First-principles data

Within r2SCAN+rVV10, the (012) surface of MgC20N2F28 (P-1) is found to have an E_surf of 0.12 J/m².
Within HSE06 with spin-orbit coupling, InGaAsP (R3m) is found to have an Eg,dir − Eg (HSE06+SOC) of 0.00 eV and a HSE06 energy gap without minus with spin-orbit interaction of 0.12 eV.
Within DFT-PBEsol, N-melilite (Y2Si3O3N4) is found to have a modulus of rigidity of 96 GPa and a Young's modulus E of 241 GPa.
Within r2SCAN+D4, Y2PI2 (R-3m) is found to have an atomic volume of 30.9 Å³ per atom.